## Fe-Pt compound Fe<sub>5</sub>Pt<sub>4</sub> in I4/mmm, (1 0 7) surface
DFT-r2SCAN results
surface energy per unit area: 2.0 J/m^2

## (10-14) ordered Sr<sub>0.5</sub>Ca<sub>0.5</sub>O surface in R-3m
DFT-r2SCAN results
surface energy per unit area: 0.7 J/m^2

## Hf15PtC8N8 in P1, (001) surface
DFT-PBEsol results
surface energy per unit area: 2.0 J/m^2

## (11-20) Chevrel phase InMo<sub>6</sub>Se<sub>8</sub> surface
DFT-r2SCAN results
surface energy per unit area: 0.4 J/m^2

## potassium scandium selenide (KScSe<sub>4</sub>) in P4/nbm, (2 1 0) surface
r2SCAN+rVV10 results
surface energy per unit area: 0.5 J/m^2

## V-Ru-Zn compound V<sub>4</sub>Ru<sub>5</sub>Zn in R-3m, (01-12) surface
DFT-r2SCAN results
surface energy per unit area: 2.8 J/m^2

## (20-21) NiAs-type scandium monotelluride surface
r2SCAN+rVV10 results
surface energy per unit area: 0.9 J/m^2

## thorium ruthenium boride (ThRu<sub>3</sub>B<sub>2</sub>) in P6/mmm, (11-21) surface
DFT-r2SCAN results
surface energy per unit area: 2.0 J/m^2

## La3In2 in Immm, (112) surface
DFT-r2SCAN results
surface energy per unit area: 0.8 J/m^2

## Sc-Bi compound Sc<sub>4</sub>Bi<sub>3</sub> in I-43d, (2 1 1) surface
DFT-r2SCAN results
surface energy per unit area: 0.9 J/m^2

## Y2MgCu2 in P4/mbm, (110) surface
DFT-r2SCAN results
surface energy per unit area: 1.2 J/m^2

## praseodymium orthotantalate (PrTaO<sub>4</sub>) in P2<sub>1</sub>/c, (0 1 2) surface
DFT-r2SCAN results
surface energy per unit area: 1.0 J/m^2

## (1 1 3) BiFSe<sub>2</sub>Sn surface in P4/nmm
r2SCAN+rVV10 results
surface energy per unit area: 0.4 J/m^2

## HoNi4In6 in I-42m, (100) surface, no spin
DFT-r2SCAN results
surface energy per unit area: 1.3 J/m^2

## molybdenum chromium silicide (Mo<sub>12</sub>CrSi<sub>23</sub>) in P1, (1 2 0) surface
DFT-r2SCAN results
surface energy per unit area: 2.1 J/m^2

## Ti11ReB24 in R-3m, (01-12) surface
DFT-r2SCAN results
surface energy per unit area: 3.5 J/m^2